First-principles data

- LiMn4O8 (Cm): r2SCAN+U+rVV10 largest local moment 3.33 μB, volume magnetization μ0M 0.00 T, energetic preference for ferromagnetism over the lowest-lying alternative ordering -11 meV per magnetic atom
- MgNi7 (Fm-3m): r2SCAN largest local moment 0.80 μB, volume magnetization μ0M 0.54 T, absolute value of the spin polarization at EF 64 %, energetic preference for ferromagnetism over the lowest-lying alternative ordering 44 meV per magnetic atom
- K2CuFeCl6 (P4/m): r2SCAN+U+rVV10 (remark: the magnetic order is undecided) largest local moment 4.00 μB, volume magnetization μ0M 0.00 T, absolute value of the spin polarization at EF 0.0 %, energetic preference for ferromagnetism over the lowest-lying alternative ordering -73 meV per magnetic atom
- Na2Mn2OSe2 (I4/mmm): r2SCAN+rVV10 largest local moment 3.95 μB, volume magnetization μ0M 0.00 T, energetic preference for ferromagnetism over the lowest-lying alternative ordering -143 meV per magnetic atom
- LiMnF4 (P2_1/c): HSE06+D3 largest local moment 3.24 μB, volume magnetization μ0M 0.00 T, energetic preference for ferromagnetism over the lowest-lying alternative ordering -7 meV per magnetic atom
- BaCrO3 (P6_3/mmc): r2SCAN+U largest local moment 1.74 μB, volume magnetization μ0M 0.34 T, absolute value of the spin polarization at EF 100 %, energetic preference for ferromagnetism over the lowest-lying alternative ordering 5 meV per magnetic atom
- PuIn3 (Pm-3m): r2SCAN largest local moment 5.31 μB, volume magnetization μ0M 0.00 T, absolute value of the spin polarization at EF 0.0 %, energetic preference for ferromagnetism over the lowest-lying alternative ordering -142 meV per magnetic atom
- SrCu3Mn4O12 (Im-3): r2SCAN largest local moment 2.44 μB, volume magnetization μ0M 0.56 T
- LiEuMgF5 (Amm2): r2SCAN (remark: the magnetic order is undecided) largest local moment 6.79 μB, volume magnetization μ0M 0.89 T, energetic preference for ferromagnetism over the lowest-lying alternative ordering 0.0 meV per magnetic atom
- MnCrF5 (C2/c): PBE largest local moment 4.03 μB, volume magnetization μ0M 0.00 T, energetic preference for ferromagnetism over the lowest-lying alternative ordering -4 meV per magnetic atom
- Mn4CoNiGe4 (Pmn2_1): r2SCAN largest local moment 3.51 μB, volume magnetization μ0M 1.20 T, absolute value of the spin polarization at EF 24 %, energetic preference for ferromagnetism over the lowest-lying alternative ordering 28 meV per magnetic atom
- Zr5Ga3 (P6_3/mcm): r2SCAN largest local moment 0.24 μB, volume magnetization μ0M 0.09 T, absolute value of the spin polarization at EF 13 %, energetic preference for ferromagnetism over the lowest-lying alternative ordering 5 meV per magnetic atom
- MnAs2O7 (P-1): r2SCAN+U largest local moment 2.58 μB, volume magnetization μ0M 0.00 T, energetic preference for ferromagnetism over the lowest-lying alternative ordering -1 meV per magnetic atom
- MnNi2Pd (P4/mmm): r2SCAN largest local moment 3.79 μB, volume magnetization μ0M 1.28 T, absolute value of the spin polarization at EF 40 %, energetic preference for ferromagnetism over the lowest-lying alternative ordering 111 meV per magnetic atom
- Na2V2OSe2 (I4/mmm): r2SCAN+rVV10 largest local moment 1.97 μB, volume magnetization μ0M 0.00 T, energetic preference for ferromagnetism over the lowest-lying alternative ordering -347 meV per magnetic atom
- MnCrO3(OH) (Pm): r2SCAN largest local moment 2.45 μB, volume magnetization μ0M 0.00 T, energetic preference for ferromagnetism over the lowest-lying alternative ordering -37.1 meV per magnetic atom
- ZrMn6Sn2Ge2As2 (P6/mmm): r2SCAN largest local moment 3.29 μB, volume magnetization μ0M 0.00 T, absolute value of the spin polarization at EF 0.0 %, energetic preference for ferromagnetism over the lowest-lying alternative ordering -28 meV per magnetic atom
- NaEuBO3 (P6_3/m): r2SCAN largest local moment 6.79 μB, volume magnetization μ0M 1.10 T, energetic preference for ferromagnetism over the lowest-lying alternative ordering 2 meV per magnetic atom
- U2O2Cl5 (Cmcm): r2SCAN largest local moment 1.58 μB, volume magnetization μ0M 0.14 T, energetic preference for ferromagnetism over the lowest-lying alternative ordering 9 meV per magnetic atom
- AgF2 (Cmmm): r2SCAN largest local moment 0.33 μB, volume magnetization μ0M 0.00 T, energetic preference for ferromagnetism over the lowest-lying alternative ordering -22 meV per magnetic atom; vs observed: AgF2 (orthorhombic, Pbca): ordered moment = 0.66 μB (for Ag, 4.2 K)
- Fe2O(AsO4) (I4_1md): r2SCAN largest local moment 3.71 μB
- Ba2IrO5 (P4/mmm): r2SCAN+rVV10 largest local moment 1.00 μB, volume magnetization μ0M 0.00 T, energetic preference for ferromagnetism over the lowest-lying alternative ordering -69 meV per magnetic atom
- Ti6GeSb (Pm-3): r2SCAN largest local moment 0.60 μB, volume magnetization μ0M 0.46 T, absolute value of the spin polarization at EF 5 %, energetic preference for ferromagnetism over the lowest-lying alternative ordering 5 meV per magnetic atom
- Li2CoOSe (I4/mmm): r2SCAN largest local moment 2.31 μB, volume magnetization μ0M 0.00 T, energetic preference for ferromagnetism over the lowest-lying alternative ordering -62 meV per magnetic atom
- EuCuZnP2 (P3m1): r2SCAN largest local moment 6.59 μB, volume magnetization μ0M 0.82 T, absolute value of the spin polarization at EF 56 %, energetic preference for ferromagnetism over the lowest-lying alternative ordering 0.0 meV per magnetic atom
- Zr2MnGa3 (P6_3/mmc): r2SCAN largest local moment 3.52 μB, volume magnetization μ0M 0.00 T, absolute value of the spin polarization at EF 0.0 %, energetic preference for ferromagnetism over the lowest-lying alternative ordering -50 meV per magnetic atom
- Cs2Ag2F9 (I4/m): r2SCAN largest local moment 0.41 μB, volume magnetization μ0M 0.04 T, energetic preference for ferromagnetism over the lowest-lying alternative ordering 0.0 meV per magnetic atom
- Li5Co3O8 (F222): r2SCAN+U largest local moment 0.96 μB, volume magnetization μ0M 0.00 T
- Cu3ZnAsO8 (R3m): r2SCAN largest local moment 0.97 μB, volume magnetization μ0M 0.00 T, energetic preference for ferromagnetism over the lowest-lying alternative ordering -23 meV per magnetic atom
- VFeRuSi (F-43m): r2SCAN+rVV10 largest local moment 1.86 μB, volume magnetization μ0M 0.00 T, absolute value of the spin polarization at EF 0.0 %, energetic preference for ferromagnetism over the lowest-lying alternative ordering -110 meV per magnetic atom
- TlCuMnS2 (Cc): r2SCAN largest local moment 4.03 μB, volume magnetization μ0M 0.00 T, energetic preference for ferromagnetism over the lowest-lying alternative ordering -127.4 meV per magnetic atom
- CoTi4S8 (C2/m): r2SCAN largest local moment 1.82 μB, volume magnetization μ0M 0.08 T, absolute value of the spin polarization at EF 28 %, energetic preference for ferromagnetism over the lowest-lying alternative ordering 7 meV per magnetic atom